At the DFT (r2SCAN) level, EuAg₂InS₄ (europium silver indium sulfide) [I4̄2m] shows an Ag 4d PDOS per atom integrated over occupied states of 9.7, a DOS-weighted average of E − E_F over occupied Ag 4d states of -4.18 eV, a Eu 5d PDOS per atom integrated over occupied states of 1.4, a Eu 4f PDOS per atom integrated over occupied states of 6.7, a DOS-weighted average of E − E_F over occupied Eu 4f states of -0.39 eV and an In 5s PDOS per atom integrated over occupied states of 0.9.